{"formula": "CsMgPO4 (cesium magnesium phosphate)", "sg": "P21/c", "xc": "r²SCAN shifted to the HSE06 gap", "refractive index n (λ → ∞)": 1.55, "optical dielectric constant": 2.41, "real refractive index (589 nm)": 1.56, "double refraction at long wavelengths": 0.005, "birefringence (λ = 589 nm)": 0.006, "reciprocal dispersive power": 73}